Computed values

## tetragonal LiAl2AsSe2 [I-4m2], bands: hse06, direction: fastest, kelvin: 300, field: 100, length: 50
ensemble Monte Carlo (on r2SCAN's valleys corrected by HSE06) results
peak drift velocity v_p of electrons: 1.58 10⁷ cm/s
applied field needed to bring electrons to 90% of their highest drift velocity: 68 kV/cm
percentage fall in electron velocity from its maximum on doubling the field: 19 %
v_drift (electrons, F = 100 kV/cm): 1.57 10⁷ cm/s
ensemble-averaged electron energy at a field strength of 100 kV/cm: 0.191 eV
electron v_avg from x = 0 to 50 nm under an applied field of 100 kV/cm: 1.60 10⁷ cm/s

## orthorhombic Li2BeSe2 [Ibam], bands: hse06, direction: fastest, kelvin: 300, field: 100, length: 50
ensemble Monte Carlo (on r2SCAN's valleys corrected by HSE06) results
peak drift velocity v_p of electrons: 0.91 10⁷ cm/s
applied field needed to bring electrons to 90% of their highest drift velocity: 380 kV/cm
percentage fall in electron velocity from its maximum on doubling the field: 14 %
v_drift (electrons, F = 100 kV/cm): 0.38 10⁷ cm/s
ensemble-averaged electron energy at a field strength of 100 kV/cm: 0.055 eV
electron v_avg from x = 0 to 50 nm under an applied field of 100 kV/cm: 0.37 10⁷ cm/s